| crystal | space group | system | functional | energy in PBEsol above the mixture of its competing phases [meV per atom] |
|---|---|---|---|---|
| tetragonal Ba4O4Rb | #87 | compare: mixture | PBEsol against the same mixture relaxed again | 110 |
| triclinic Al2In6N10SnZn | #1 | compare: mixture | PBEsol against the same mixture relaxed again | 22 |